Computed values

| Formula | System | Theory | Remark | NQCC C_Q for ¹⁷O [MHz] |
|---|---|---|---|---|
| amorphous phase of InGaZnO$_4$ (3 K/ps quench) | O atom (bonded to 3 Ga; 3.00 Å from the defect) at an O vacancy holding one H (charge -1; as H on metal; the missing O was bonded to 3 In; nearest metals In at 1.6 Å, In at 2.1 Å, In at 2.2 Å, Ga at 2.9 Å and Ga at 3.5 Å) | LAK on r2SCAN geometries | such values missed their lab check; a learned potential made the glass; metals trap two of the electrons, and in HSE06 such forms are almost never as stable as charge +1 | 4.88 |